tetragonal (P42/nmc) ZrO2 with Ho on 6.25% of the cation sites and compensating vacancies on 1.56% of the O sites, stress-free, one quasi-random Zr30Ho2O63 cell by r²SCAN+rVV10 -> average transverse effective charge Z*T of Ho 4.01 e, average transverse effective charge Z*T of Zr 5.43 e, average transverse effective charge Z*T of O -2.71 e
Al_3 on clean rutile TiO2(110), lowest flat-lying form by r²SCAN+rVV10 (remark: an atom lies within the surface; the lowest form lies wholly beneath the top layer; depends on the slab's thickness) -> shortest Al-Al bond length in the cluster 2.88 angstrom, minimum distance to surface O atoms 1.80 angstrom, net Bader charge of the cluster 7.73 e, Σm_Hirshfeld over the cluster atoms (spin only) 0.0 μ_B, cluster–substrate binding energy excluding the relaxation of the detached cluster (positive = bound) 11.17 eV
tetragonal P42/nmc ZrO2 with Sn substituting 6.25% of the cations, clamped to the polar phase's (111) plane at -2% biaxial strain, in its own lowest orientation, one quasi-random Zr30Sn2O64 cell by r²SCAN (remark: the same calculation in r2SCAN+rVV10 missed its lab check; the tetragonal cell has distorted in this method) -> energy above the polar Pca2_1 film 1.4 meV per formula unit
interstitial C at the asymmetric 52.2° grain boundary (3 -4 0)/(2 -11 10) (Σ75) in fcc Ir, site ranked 113 of 160 from the most stable by a learned potential, 0.9 solute atoms per nm² by PBEsol+SOC + Landauer transport (remark: the same calculation in r2SCAN missed its lab check on pure metals' clean boundaries) -> solute-induced increase in specific grain boundary resistance 0.055 fΩ m², area-specific resistance 0.667 fΩ m², mean electron reflectance with the (3 -4 0) grain as the incident side 56.6 %, mean electron reflectance with the (2 -11 10) grain as the incident side 56.1 %, area-normalised Landauer conductance, G/A 0.8448 ×10¹⁵ S/m²